First-principles data

| crystal | space group | case | theory | remark | substitution energy [eV] |
|---|---|---|---|---|---|
| UPS | P4/nmm | Cl-for-S substitution, 1 in 8 | LDA | - | 0.75 |
| MgMoN2 | P63/mmc | Ru substituting for Mg, 1 in 8 | MACE-MPA-0+D3(BJ) (machine-learned potential) | - | 3.68 |
| stannite Cu2ZnSiTe4 | I-42m | Co-for-Zn substitution, 1 in 4 | HSE06 | doubtful: it includes the strain energy of another functional's geometry | 0.25 |
| rock salt ScSe | - | I-for-Se substitution, 1 in 16 | PET-MAD-S 1.6 (machine-learned potential) | - | 2.66 |
| Nb2Mn3Pt | R-3m | Pd substituting for Pt, 1 in 4 | r2SCAN+rVV10 | - | 0.95 |
| GeSi3C | R3m | Al substituting for Si (site 3 of 6), 1 in 18 | r2SCAN | - | 1.19 |
| Zn2GaNO2 | Cmc21 | Ge-for-Ga substitution, 1 in 6 | PBEsol | - | 1.10 |
| geikielite (MgTiO3) | R-3 | Ir substituting for Mg, 1 in 8 | PET-OMat-S+D3(BJ) (machine-learned potential) | - | 6.52 |
| 4H-SnS2 | - | Te-for-S substitution (site 2 of 2), 1 in 16 | rVV10 | - | 0.95 |
| YScO3 | R3 | Pb-for-Sc substitution (site 2 of 2), 1 in 8 | HSE06 | - | 7.84 |
| VFe4Ga3 | I4/mmm | Cd-for-Ga substitution (site 2 of 2), 1 in 15 | r2SCAN | doubtful: it includes the strain energy of another functional's geometry | 1.37 |
| InSn3 | I4/mmm | Ag-for-In substitution, 1 in 9 | r2SCAN | - | 0.24 |
| SnGeSe4 | P1 | Sb substituting for Se (site 3 of 4), 1 in 24 | HSE06 | doubtful: it includes the strain energy of another functional's geometry | 1.68 |
| LiNbO3-type ZnTiO3 | R3c | Mg-for-Zn substitution, 1 in 8 | HSE06 | doubtful: it includes the strain energy of another functional's geometry | -2.84 |
| Hf2ZrSnSe8 | P3m1 | S-for-Se substitution (site 2 of 8), 1 in 24 | vdW-DF2 | - | -0.58 |
| Mg9Si5 | P63/m | Ag-for-Mg substitution (4-fold site), 1 in 18 | rVV10 | doubtful: it includes the strain energy of another functional's geometry | 0.37 |
| γ-Ni2SiO4 | - | Pd-for-Ni substitution, 1 in 8 | r2SCAN+rVV10 | - | 2.80 |
| Lu2Au2In | P4/mbm | Cd-for-Au substitution, 1 in 12 | PET-OMAD-S (machine-learned potential) | - | 1.03 |
| CsKSiH6 | F-43m | In substituting for Si, 1 in 8 | r2SCAN+D3(BJ)-ATM | - | 3.23 |
| Sc3Pt2Au | P4/mmm | Cu-for-Pt substitution, 1 in 8 | PET-OMAD-S (machine-learned potential) | - | 1.67 |
| chalcopyrite ZnSnP2 | - | Re-for-Zn substitution, 1 in 8 | LDA | doubtful: it includes the strain energy of another functional's geometry | 2.01 |
| Ba2Ta2O7 | Cmcm | Cs-for-Ba substitution (12-fold site), 1 in 8 | r2SCAN | - | 6.05 |
| Sr2Cu3O5 | Cmmm | Ag substituting for Sr, 1 in 8 | PBEsol | - | 6.32 |
| A15 Nb3Ge | - | Sc-for-Ge substitution, 1 in 8 | optB88-vdW | doubtful: it includes the strain energy of another functional's geometry | 0.90 |